crystal; symmetry; theory; computed band gap E_g [eV]
CaSSeSr; R3m; HSE06; 3.15